rutile TiO2 (No. 136), Ga(Ti)–v(O) center, charge +2, spin 1/2, about C1 symmetry, nucleus: Ti with 6 O at 1.90 to 2.01 Å, 4.44 Å from the atom with the most spin; HSE06; principal titanium-47 hyperfine parameter closest to zero -0.45 MHz; ⁴⁷Ti principal hyperfine coupling constant (intermediate in magnitude) -0.49 MHz; principal value of A(⁴⁷Ti) with the largest magnitude -0.92 MHz; core correction A_1c to the isotropic ⁴⁷Ti HFCC 0.01 MHz